{"compound": "C2H6Zn", "space_group": "P21/c", "method": "DFT (LDA)", "mean electron mass [m_e]": 0.65}
{"compound": "Fe7Mo6 μ phase", "method": "DFT-HSE06", "density of states within about 0.4 eV of the Fermi level [states/eV per atom]": 0.555, "spin polarisation near the Fermi level [%]": 0.70, "largest spin moment on one atom [μB]": 3.192}
{"compound": "Zr2NiSi", "space_group": "Pmma", "method": "vdW-DF2", "calculated band gap [eV]": 0.00}
{"compound": "La2AsTe", "space_group": "P63/mmc, No. 194", "method": "DFT-PBEsol", "density of states within about 0.2 eV of the Fermi level [states/eV per atom]": 0.532, "shear modulus (Hill average) [GPa]": 33.99, "Young's modulus (Hill average) [GPa]": 86.97, "elastic constant C11 [GPa]": 95.61, "elastic constant C12 [GPa]": 43.50, "elastic constant C13 [GPa]": 51.80}